Computed values

Within ωB97M-V//ωB97X-D3(BJ), gaseous Al(acac)2 (name: bis(acetylacetonato)aluminium) (remark: not checked against measurements) is found to have a vertical IP of 4.82 eV, an IP_ad of 4.47 eV and an EA_v of 0.66 eV.
gaseous BMe2(CH2tBu) (name: dimethyl(neopentyl)borane) was studied in r2SCAN-D4//ωB97X-D3(BJ) (remark: this method's mean absolute error is over its lab check's limit), where its vertical IP equals 9.41 eV.
gaseous AlCl2(SMe) (name: dichloro(methanethiolato)aluminium) was studied in PBE0-D3(BJ)//ωB97X-D3(BJ) (remark: not checked against measurements), where its vertical IP equals 9.66 eV, its IP_ad equals 9.23 eV, its EA (adiabatic) equals 1.15 eV and its vertical detachment energy of the anion equals 2.28 eV.
Within PBE0-D3(BJ)//ωB97X-D3(BJ), gaseous BEt (name: ethylboron) is found to have a vertical IP of 8.35 eV.
gaseous Ru(OH)3 (name: trihydroxoruthenium) was studied in r2SCAN-D4//ωB97X-D3(BJ) (remark: not checked against measurements), where its vertical IP equals 8.36 eV, its IP_ad equals 8.15 eV and its EA_v equals 1.02 eV.
gaseous Al(OAc)2 (name: bis(acetato)aluminium) was studied in PBE0-D3(BJ)//ωB97X-D3(BJ) (remark: not checked against measurements), where its vertical IP equals 7.12 eV, its IP_ad equals 5.49 eV, its EA_v equals 0.27 eV, its adiabatic electron affinity (rearranged anion) equals 1.06 eV and its VDE of the rearranged anion equals 2.82 eV.
Within PBE0-D3(BJ)//ωB97X-D3(BJ), gaseous TaCl3(OMe) (name: trichloro(methoxo)tantalum) (remark: not checked against measurements) is found to have a vertical IP of 7.24 eV, an IP_ad of 6.40 eV, an EA_v of 0.81 eV, an EA (adiabatic) of 1.41 eV and a vertical detachment energy of the anion of 2.23 eV.
gaseous ZnMe(OiPr) (name: isopropoxo(methyl)zinc) was studied in ωB97M-V//ωB97X-D3(BJ) (remark: not checked against measurements), where its vertical IP equals 9.22 eV and its IP_ad equals 8.80 eV.
Within B2GP-PLYP-D3(BJ)//ωB97X-D3(BJ), gaseous CuCl(N2) (name: chloro(dinitrogen)copper) (remark: not checked against measurements) is found to have a vertical IP of 9.98 eV, an IP_ad of 9.96 eV, an EA_v of -0.05 eV, an EA (adiabatic) of 0.39 eV and a vertical detachment energy of the anion of 0.97 eV.
gaseous MoEtCl (name: chloro(ethyl)molybdenum) was studied in ωB97M-V//ωB97X-D3(BJ) (remark: not checked against measurements), where its vertical IP equals 7.77 eV, its IP_ad equals 7.62 eV, its EA_v equals 0.69 eV, its adiabatic electron affinity (rearranged anion) equals 1.06 eV and its VDE of the rearranged anion equals 2.26 eV.
gaseous Ti(NH3) (name: amminetitanium) was studied in B2GP-PLYP-D3(BJ)//ωB97X-D3(BJ) (remark: not checked against measurements), where its vertical IP equals 5.30 eV and its IP_ad equals 5.30 eV.
Within B2GP-PLYP-D3(BJ)//ωB97X-D3(BJ), gaseous MgI(OH) (name: hydroxoiodomagnesium) (remark: not checked against measurements) is found to have a vertical IP of 9.71 eV, an IP_ad of 9.44 eV, an EA_v of 0.22 eV, an EA (adiabatic) of 0.80 eV and a vertical detachment energy of the anion of 1.65 eV.
Within PBE0-D3(BJ)//ωB97X-D3(BJ), gaseous Ir(C5Me5)(cod) (name: (1,5-cyclooctadiene)(pentamethylcyclopentadienyl)iridium) (remark: not checked against measurements) is found to have a vertical IP of 6.50 eV and an IP_ad of 6.13 eV.
gaseous Ta(OEt)4 (name: tetraethoxotantalum) was studied in r2SCAN-D4//ωB97X-D3(BJ) (remark: not checked against measurements), where its vertical IP equals 6.08 eV, its IP_ad equals 4.28 eV, its EA_v equals 0.09 eV, its EA (adiabatic) equals 0.58 eV and its vertical detachment energy of the anion equals 0.96 eV.
gaseous BH2(OH) (name: hydroxyborane) was studied in ωB97M-V//ωB97X-D3(BJ) (remark: not checked against measurements), where its vertical IP equals 11.94 eV and its IP_ad equals 10.95 eV.
gaseous SnH(OMe)3 (name: hydridotrimethoxotin) was studied in B2GP-PLYP-D3(BJ)//ωB97X-D3(BJ) (remark: not checked against measurements), where its vertical IP equals 10.16 eV, its IP_ad equals 9.24 eV, its EA (adiabatic) equals 0.64 eV and its vertical detachment energy of the anion equals 2.25 eV.
Within CCSD(T)//ωB97X-D3(BJ), gaseous La(SH)3 (name: tris(sulfanyl)lanthanum) (remark: not checked against measurements) is found to have a vertical IP of 9.47 eV, an IP_ad of 8.46 eV, an EA_v of 1.18 eV, an EA (adiabatic) of 1.37 eV and a vertical detachment energy of the anion of 1.66 eV.
gaseous CoOF2 (name: difluorooxocobalt) was studied in CCSD(T)//ωB97X-D3(BJ) (remark: not checked against measurements), where its vertical IP equals 12.47 eV, its EA_v equals 3.28 eV, its EA (adiabatic) equals 4.16 eV and its vertical detachment energy of the anion equals 4.88 eV.
gaseous Hf(SMe)4 (name: tetrakis(methanethiolato)hafnium) was studied in PBE0-D3(BJ)//ωB97X-D3(BJ) (remark: not checked against measurements), where its vertical IP equals 8.40 eV, its IP_ad equals 8.00 eV, its EA_v equals 0.46 eV, its EA (adiabatic) equals 1.04 eV and its vertical detachment energy of the anion equals 1.39 eV.
gaseous GeOI (name: iodooxogermanium) was studied in CCSD(T)//ωB97X-D3(BJ) (remark: not checked against measurements), where its vertical IP equals 9.53 eV, its adiabatic ionization energy (rearranged cation) equals 8.15 eV and its EA (adiabatic) equals 3.59 eV.
gaseous ZrF4(CO) (name: carbonyltetrafluorozirconium) was studied in r2SCAN-D4//ωB97X-D3(BJ) (remark: not checked against measurements), where its vertical IP equals 13.03 eV, its EA (adiabatic) equals 1.34 eV and its vertical detachment energy of the anion equals 2.49 eV.
gaseous Fe(OAc)2 (name: bis(acetato)iron) was studied in PBE0-D3(BJ)//ωB97X-D3(BJ) (remark: not checked against measurements), where its vertical IP equals 8.48 eV, its IP_ad equals 7.98 eV, its EA_v equals 0.22 eV, its adiabatic electron affinity (rearranged anion) equals 0.79 eV and its VDE of the rearranged anion equals 1.96 eV.
gaseous CuCl(NCMe) (name: (acetonitrile)chlorocopper) was studied in PBE0-D3(BJ)//ωB97X-D3(BJ) (remark: not checked against measurements; the double hybrid and the other functionals disagree), where its vertical IP equals 8.65 eV and its IP_ad equals 8.59 eV.
Within PBE0-D3(BJ)//ωB97X-D3(BJ), gaseous CaO (name: calcium monoxide) (remark: not checked against measurements) is found to have a vertical IP of 6.82 eV, an IP_ad of 6.62 eV, an EA_v of 0.84 eV, an EA (adiabatic) of 0.90 eV and a vertical detachment energy of the anion of 0.95 eV.
Within CCSD(T)//ωB97X-D3(BJ), gaseous AlH2(OMe) (name: dihydrido(methoxo)aluminium) (remark: not checked against measurements) is found to have a vertical IP of 10.82 eV, an IP_ad of 10.01 eV, an EA (adiabatic) of 0.12 eV and a vertical detachment energy of the anion of 0.87 eV.
gaseous Mn(OH)(CO)3 (name: tricarbonyl(hydroxo)manganese) was studied in ωB97M-V//ωB97X-D3(BJ) (remark: not checked against measurements; the double hybrid and the other functionals disagree), where its vertical IP equals 8.69 eV, its EA_v equals 0.81 eV, its EA (adiabatic) equals 1.34 eV and its vertical detachment energy of the anion equals 1.86 eV.
Within B2GP-PLYP-D3(BJ)//ωB97X-D3(BJ), gaseous TiH2F2 (name: difluorodihydridotitanium) (remark: not checked against measurements) is found to have a vertical IP of 11.97 eV, an adiabatic ionization energy (rearranged cation) of 8.03 eV, an EA_v of 1.23 eV, an EA (adiabatic) of 1.70 eV and a vertical detachment energy of the anion of 2.04 eV.
gaseous SiH3(OMe) (name: methoxysilane) was studied in B2GP-PLYP-D3(BJ)//ωB97X-D3(BJ) (remark: not checked against measurements), where its vertical IP equals 10.80 eV and its IP_ad equals 10.20 eV.
Within ωB97M-V//ωB97X-D3(BJ), gaseous PBr2 (name: phosphorus dibromide) (remark: not checked against measurements) is found to have a vertical IP of 8.51 eV, an IP_ad of 8.36 eV, an EA_v of 1.63 eV, an EA (adiabatic) of 1.85 eV and a vertical detachment energy of the anion of 1.99 eV.
gaseous Al(Me-amd) (name: (N,N'-dimethylacetamidinato)aluminium) was studied in r2SCAN-D4//ωB97X-D3(BJ) (remark: not checked against measurements), where its vertical IP equals 6.64 eV and its IP_ad equals 6.33 eV.
Within PBE0-D3(BJ)//ωB97X-D3(BJ), gaseous MoO2Cl2(SMe2) (name: dichloro(dimethyl sulfide)dioxomolybdenum) (remark: not checked against measurements) is found to have a vertical IP of 9.86 eV, an adiabatic ionization energy (rearranged cation) of 8.33 eV, an EA_v of 1.72 eV, an EA (adiabatic) of 2.25 eV and a vertical detachment energy of the anion of 2.60 eV.
gaseous Al(NH2)2 (name: diamidoaluminium) was studied in CCSD(T)//ωB97X-D3(BJ) (remark: not checked against measurements), where its vertical IP equals 7.74 eV, its IP_ad equals 6.65 eV, its EA_v equals 0.78 eV, its EA (adiabatic) equals 1.09 eV and its vertical detachment energy of the anion equals 1.36 eV.